| Crystal | System | Method | Remark | Defect level (+4/+1) above E<sub>V</sub> of a-In<sub>2</sub>O<sub>3</sub> [eV] |
|---|---|---|---|---|
| an O vacancy with added N near the interface of amorphous HfO2 on amorphous In2O3 | 5.4 Å into the amorphous HfO2 from interface 1 | TASK | one site in one model; the defect moves or rebonds away from this site; includes a wider rearrangement of the stack; an unsure charge correction; the same calculation in HSE06 missed its lab check | 0.83 |